DFT results

| Crystal | System | Method | Remark | Largest change in Co-C bond length on adsorption [Å] |
|---|---|---|---|---|
| Co(CO)3(NO) on bare CoSi2(111) terminated by a Si-Co-Si trilayer | intact molecule, surface coverage 0.91 nm^-2 | r2SCAN+rVV10 | at best metastable, as a reacted form is lower in r2SCAN+rVV10 | -0.028 |